Calculated properties

NbHfC2 in No. 187; DFT (PBEsol); formation energy per atom: -0.56 eV per atom
LaSbO4 in Cmmm; vdW-DF-cx (remark: doubtful: it includes the strain energy of another functional's geometry); formation energy per atom: -2.13 eV per atom
Hf2TiTe6 in R-3; DFT-LDA (remark: doubtful: it includes the strain energy of another functional's geometry); formation energy per atom: -0.75 eV per atom
Al2ZnPtCa in No. 107; AM05+SOC (remark: doubtful: it includes the strain energy of another functional's geometry); formation energy per atom: -0.58 eV per atom